When the (11-20) surface of Al4P3As [R3m] (7.9 Å film) is calculated with GGA-PBE, the computed band-gap energy is 1.32 eV. When the monoclinic Ta$_{2}$NbAl$_{9}$(100) surface [#12] (film thickness 4.2 Å) is calculated with DFT-LDA, the DOS within ~0.2 eV of E$_{F}$ is 1.139 states/eV per atom. When the orthorhombic PtNiSi$_{2}$(010) surface [#26] (film thickness 17.6 Å) is calculated with optB88-vdW, the DOS within ~0.2 eV of E$_{F}$ is 0.436 states/eV per atom. We ran GGA-PBE on the tetragonal RuNiAl$_{2}$(110) surface [#123] (film thickness 4.2 Å) (remark: doubtful: it includes the strain energy of another functional's geometry) and found that its surface energy σ is 2.03 J/m².